Task: estimate the HSE06 result for HgMg3Se3Te (P3m1, #156) (ε_biax = -1.2% in the (11-20) plane) (remark: without LO-TO splitting).
Answer: highest zone-center phonon frequency 295 cm⁻¹

Q: What does PBEsol give for Cu4S4Ti (I-42m, #121) (remark: without LO-TO splitting)?
A: The highest zone-center phonon frequency is 448 cm⁻¹.

Task: estimate the r2SCAN result for Ag2CdGeTe2Se2 (C2) (-0.75% biaxial strain in the (100) plane) (remark: without LO-TO splitting).
Answer: highest zone-center phonon frequency 255 cm⁻¹

Task: estimate the rVV10 result for CdZnI3Br (P1) (remark: without LO-TO splitting).
Answer: highest zone-center phonon frequency 193 cm⁻¹